HfSeS in P3m1, no. 156 by r2SCAN+rVV10 → E_f -1.7 eV/atom
Pd4ZnAl3 in R3, no. 146 by DFT-r2SCAN → net magnetization 0.0 μB/atom
AgZnGaS3 in C222, no. 21 by DFT-r2SCAN → E_f -0.7 eV/atom
Sc3S2 in R-3m, start: r²SCAN by G0W0 from r2SCAN → G0W0 electron lifetime at 2 eV 3.5 fs, mean free path for inelastic scattering of 2 eV electrons at the G0W0 level 1.0 nm, G0W0 hole lifetime at 2 eV 1.3 fs, hot-hole inelastic mean free path λh at 2 eV from one-shot GW 0.3 nm, mean free path for inelastic scattering of 5 eV electrons at the G0W0 level 0.4 nm